r2SCAN predicts that PbHg2O4 [Pbam] (temperature: 300) has a fractional four-phonon contribution to the inverse lifetime of heat-carrying phonons at 300 K from Boltzmann transport theory at the r2SCAN level of 11.6 % and a cutoff MFP giving half of the total lattice thermal conductivity at 300 K by the BTE with the r2SCAN meta-GGA of 3.2 nm.
r2SCAN predicts that Mo5As4 [I4/m] has a shear modulus G of 90 GPa and an elastic modulus (E) of 229 GPa.
When In2Se3 (phase not stated) is measured, the density is 5.7 g/cm³ and the cohesive energy is 3.05 eV per atom (heats of formation). r2SCAN predicts that gamma-In2Se3 [P6_1] has a mass per unit volume of 5.18 g/cm3, an E_compound − E_competing phases of -24 meV atom⁻¹ and a cohesive energy per atom of 3.17 eV atom⁻¹.
r²SCAN+U predicts that double perovskite Ba2MnWO6 has a mass per unit volume of 7.28 g/cm3 and an E_compound − E_competing phases of -59 meV atom⁻¹.
r²SCAN+rVV10 gives Ca3Ti2O7 [Cmc2_1] a shear modulus G of 81 GPa and an elastic modulus (E) of 209 GPa.
r2SCAN gives CaLaCu4 [Immm] a ρ_ph(300 K) along the best-conducting direction (r2SCAN, SOC-corrected where applicable) of 21.05 μΩ·cm.
HSE06 gives dolomite CaMg(CO3)2 [R-3] a calculated band gap E_g of 7.23 eV.
r2SCAN gives a (01-11)-oriented V3Mo3Si2 surface [R32] a γ_surf of 3.11 J/m^2.
r²SCAN+U predicts that CaMo2O4 [Fd-3m] has a heat of formation of -2.35 eV atom⁻¹.
Boltzmann equation in r²SCAN, with Ga's mass set to 27 predicts that GaAl2P3 [Imm2] (temperature: 300, grain: 20, mass of: Ga, mass: 27.0) has a wave-like tunneling fraction of the lattice thermal conductivity at 300 K from the Boltzmann transport equation in r2SCAN with the mass of one element altered of 0.31 %, a r2SCAN BTE 4ph share of heat-carrying phonon scattering at T = 300 K with mass substitution on one element of 8.4 %, a Λ_50 at 300 K (phonon BTE, r2SCAN, mass of one element changed) of 242.1 nm, a lattice thermal conductivity along the a axis at 300 K from the Boltzmann transport equation in r2SCAN with the atomic mass of one element changed of 96.77 W/m-K, a κ_L along b at 300 K (r2SCAN, phonon BTE, modified mass for one element) of 91.96 W/m-K and a r²SCAN Boltzmann transport lattice thermal conductivity κ_lat along c at 300 K with an artificial mass for one element of 96.30 W/m-K.
r2SCAN predicts that MgHf4N5 [I4/m] (elements: metals) has a minimum site-exchange energy of two unlike atoms of 0.29 eV.
r²SCAN+rVV10 gives ZnIn4P4S [R3m] a heat of formation of -0.44 eV atom⁻¹.